DFT results

At the hybrid DFT (HSE06) level, GeSi8C3 (P3m1) shows a D(E) averaged from about 0.4 eV below to about 0.4 eV above EF of 0.106 states/eV per atom.
At the SOGGA level, Na2NbBr4I2 (#139) shows a heat of formation of -1.08 eV per atom.
According to DFT (PBEsol), Fe7Pt2Co5 (#123) (at 6 GPa) has a relative change in volume ΔV/V0 of -2.596 %.
According to HSE06+D3, TiCl2 (#42) (+0.5% biaxial strain in the (010) plane) (remark: doubtful) has a direction-averaged hole mass mh (harmonic mean) of 0.653 mₑ.
According to PET-OMat-S (machine-learned potential), CaIrNi (Imma) has an incompressibility of 128 GPa.
According to DFT (PBEsol), CrPt4Ni3 (#139) (remark: without LO-TO splitting) has a maximum zone-center phonon frequency (no LO-TO splitting) of 277 1/cm.
At the G0W0+BSE level, SnSi5N8 (#6) shows an exciton binding energy (lowest direct state) of 0.590 eV, a lowest bright exciton energy of 4.662 eV, a reflectance at 589 nm of 13.37 % and a refractive index at a wavelength of 589 nm of 2.153.
At the PET-OMat-S (machine-learned potential) level, NbRu5Ge4 (#123) shows an incompressibility of 209 GPa.
At the optB86b-vdW level, Fe2Ni (#71) shows a D(E) averaged from about 0.2 eV below to about 0.2 eV above EF of 0.849 states/eV per atom, a ⟨vF⟩ of 3.020 10⁵ m/s, a spin polarization ratio near the Fermi energy of -50.38 % and a maximum atom-resolved spin moment of 2.500 μB.
At the PET-OMAD-S (machine-learned potential) level, SnSi5CGe5 (#156) shows an incompressibility of 78 GPa.
According to DFT (PBEsol), Zr4AsSe5 (#12) (remark: without LO-TO splitting) has a maximum zone-center phonon frequency (no LO-TO splitting) of 271 1/cm.
According to TM, LiLa2AuO2Te2 (#115) (on the lattice of LiLa2AuO2Se2) has a direction-averaged hole mass mh (harmonic mean) of 0.350 mₑ.
At the MS-PBEl level, VMnFeZn (#216) (remark: doubtful) shows a heat of formation of -0.08 eV per atom.
At the HISS level, NpAs (#225) shows a D(E) averaged from about 0.2 eV below to about 0.2 eV above EF of 0.637 states/eV per atom, a spin polarization ratio near the Fermi energy of 61.59 % and a maximum atom-resolved spin moment of 3.311 μB. Experimentally, it has an ordered moment of 2.5 μB (for Np, 4.2 K).
According to PET-OMAD-S (machine-learned potential), Ti2InN (#160) (-3% biaxial strain in the (11-20) plane) has a strain energy per atom of 23.14 meV per atom and a mean biaxial stress (tension positive) of -9.239 GPa.
At the DFT (PBEsol) level, Pt3Pd2In (#70) (at 7.5 GPa) shows a mean atomic volume of 15.0 A^3/atom.